compound; symmetry; case; theory; remark; result; observed
Mg4P2Se; P4/mmm; neutral Se interstitial, 28-atom cell, from the pure elements; rSCAN; doubtful: it includes the strain energy of another functional's geometry; formation energy -3.12 eV; -
CsAg3S2; C2/m; (100) surface, 21.9 Å film; PBE+D4; doubtful: it includes the strain energy of another functional's geometry; surface energy 0.65 J/m2; -
ScAlSe3; P3m1; -; DFT (LDA); -; "calculated widest gap near the Fermi level 1.057 eV; calculated gap between filled and empty levels 1.057 eV"; -
Cd3SeTe2; P3m1; (11-20) surface, 9.2 Å film; revPBE+D3; -; ionization potential 5.35 eV; -
Mn3Sn (0001) surface; P6_3/mmc; 4.2 Å thick; vdW-DF-C09; -; calculated band gap 0.00 eV; -
HfVO4; P2_1; -; DFT-HSE06; -; largest spin moment on one atom 0.829 μB; -
ZnCdIn4O8; F-43m; -; SevenNet-l3i5 (machine-learned potential); -; formation energy -1.48 eV/atom; -
Ge3As4; P-43m; -; DFT-r2SCAN; -; volume 23.3 Å³/atom; -
In2GaP2As (010) surface; Imm2; 12.3 Å thick; DFT-PBE; -; electron affinity 4.01 eV; -
MgPb3O4; P4mm; Tl substituting for Pb (site 3 of 3), 1 in 12; rev-vdW-DF2; -; "lattice constant a 4.020 Å; lattice constant c 9.128 Å; mean distance from the doped site to its 4 nearest neighbours 2.442 Å; change in volume per atom -1.506 %"; -
SrHfSb2Te2; P4mm; In substituting for Sb, 1 in 8; DFT-r2SCAN; -; substitution energy 0.18 eV; -
Nb2Br5Cl3; Cm; -; PET-MAD-S 1.6+D3(BJ) (machine-learned potential); -; bulk modulus 17 GPa; -
Ti; P6/mmm; (11-20) surface, 9.1 Å film; EAM (force field); -; surface energy 1.17 J/m2; Ti (phase not stated): mean surface energy 1.7 J/m² (high temperature, printed temperature unit doubtful)
rutile vanadium dioxide (001) surface; -; 5.6 Å thick; DFT-PBEsol; -; surface energy 1.24 J/m2; -
KCl (potassium chloride); -; -; DFT-PBEsol; -; calculated smallest direct gap 4.936 eV; band gap 8.7 eV (single crystal, direct)
Mn2AlAs (100) surface; P2_1; 14.1 Å thick; DFT (LDA); -; magnetic moment 0.99 μB/atom; -